DFT results

At the optB86b-vdW level, ZrNbN2 [P4/mmm] shows a density of states within about 0.4 eV of the Fermi energy of 0.430 states/eV per atom.
According to DFT-PBEsol, monoclinic Ta2ZrC3 [P2/m] has a density of states within about 0.4 eV of the Fermi energy of 0.290 states/eV per atom and a configurational energy (P21/m ordering taken as zero) of 15.66 meV per atom.
At the DFT-PBEsol level, monoclinic Ag5In3O4 [C2/m] (at p = 6 GPa) shows a density of states within about 0.4 eV of the Fermi energy of 0.305 states/eV per atom.
According to PBE+D3(BJ), monoclinic ReWS2Te2 [Pm] has a density of states within about 0.4 eV of the Fermi energy of 0.364 states/eV per atom.
At the DFT-PBEsol level, orthorhombic VTi5O10 [Amm2] ((001) plane strained biaxially by +1%) shows a density of states within about 0.4 eV of the Fermi energy of 0.613 states/eV per atom, a spin polarization near the Fermi level of 50.20 %, a maximum local spin moment of 1.548 μB, an elastic strain energy of 1.908 meV per atom and an average in-plane normal stress (+ tensile, − compressive) of 2.465 GPa.
According to DFT-PBE, monoclinic Si2GeSb4 [P21/m] has a density of states within about 0.4 eV of the Fermi energy of 0.339 states/eV per atom.
At the DFT-r2SCAN level, tetragonal Co2Ir [I4/mcm] shows a density of states within about 0.4 eV of the Fermi energy of 0.994 states/eV per atom, a spin polarization near the Fermi level of -41.66 % and a maximum local spin moment of 2.059 μB.
At the DFT-PBE level, trigonal Al2TaHf [P3m1] shows a density of states within about 0.4 eV of the Fermi energy of 0.803 states/eV per atom.